DFT results

Formula & Method & Remark & Result \\
\hline
glassy Fe$_{0.59}$Zr$_{0.19}$Ni$_{0.14}$Y$_{0.08}$ & r²SCAN & a learned potential made the glass & mass density ρ$_{m}$ 7.151 g cm⁻³; mean coordination number 12.2; average distance between bonded atoms 2.769 Å; formation energy E$_{f}$ 0.0107 eV atom⁻¹ \\
Al$_{0.78}$Mg$_{0.13}$P$_{0.09}$O$_{x}$ glass & r²SCAN+rVV10 & a learned potential made the glass & mass density ρ$_{m}$ 3.036 g cm⁻³; Young's modulus 135 GPa; average cation coordination 4.51; average distance between bonded atoms 1.812 Å; formation energy E$_{f}$ -3.11 eV atom⁻¹ \\